ZnInGaO₄ (space group R3m), substitutional tantalum on the gallium site (Ta_Ga), ordered model, q = +2, n_def = 1×10²⁰ cm⁻³, T = 300 K, BTE-RTA without phonon-carrier scattering / PBEsol (partly with r²SCAN force constants) + T-matrix and Boltzmann transport (remark: the same calculation in r2SCAN missed its lab check on dopants that give free carriers; the defect's scattering is probably a little low; the real, disordered material conducts heat much less well) / phonon mean free path (MFP) at which cumulative κ reaches 50% of the total: 200 nm